Simulation summary

r²SCAN+rVV10 shifted to the HSE06 gap predicts that C₁₀H₇ClN₄ in P1̄, #2 has an E_onset (direct absorption, α = 1/μm) of 3.54 eV, a computed onset–gap separation (E_onset − E_gap) of 0.01 eV, an E_onset (direct absorption, α = 10/μm) of 3.58 eV, a direct absorption coefficient at 589 nm of 0.00 per μm and a η_max of an ideal 0.5 μm thick solar cell (direct transitions only) of 1.1 %.
r²SCAN predicts that Pd₃PtAu₂ in P4/mmm, #123 has a saturation magnetisation μ_0M_s of 0.13 T and a DOS spin polarization at EF of -43 %.